{"compound": "InSbSe3", "space_group": "Cmc21", "method": "rVV10", "remark": "doubtful: the gap is so narrow that the bands may be inverted", "electron effective mass [electron masses]": 0.22}
{"compound": "Ge3S2SnTe2", "space_group": "#6", "method": "PBEsol", "lattice constant a [Å]": 6.062, "lattice constant b [Å]": 4.036, "lattice constant c [Å]": 8.193}
{"compound": "Ge3Si5", "space_group": "#10", "system": "substitutional phosphorus on the silicon site (P_Si) (site 3 of 5), 1 in 20", "method": "optB88-vdW", "remark": "doubtful: it includes the strain energy of another functional's geometry", "substitution energy [eV]": 0.37}
{"compound": "cubic zinc peroxide", "system": "substitutional iron on the zinc site (Fe_Zn), 6.25% Fe", "method": "AK13", "remark": "doubtful: the run may have ended in a false, metastable or unconverged electronic or spin state", "net spin moment of the cell [μB]": 2, "largest spin moment on one atom [μB]": 2.081}
{"compound": "Hf3O12Pb4Ti", "space_group": "#6", "system": "substitutional antimony on the lead site (Sb_Pb) (site 3 of 3), 1 in 8", "method": "r2SCAN+rVV10", "calculated widest gap near the Fermi level [eV]": 3.004, "calculated gap between filled and empty levels [eV]": 0.099}
{"compound": "OsSi3Th", "space_group": "#107", "method": "HISS", "density of states within about 0.4 eV of the Fermi level [states/eV per atom]": 0.252}
{"compound": "OSc2Sn2Ti2", "space_group": "#139", "system": "neutral nitrogen interstitial (N_i), 35-atom cell, from the pure elements", "method": "BEEF-vdW", "remark": "doubtful: it includes the strain energy of another functional's geometry", "formation energy [eV]": -0.93}
{"compound": "scheelite zirconium germanate", "system": "substitutional cadmium on the zirconium site (Cd_Zr), 1 in 4", "method": "AM05", "net spin moment of the cell [μB]": 2, "largest spin moment on one atom [μB]": 0.206}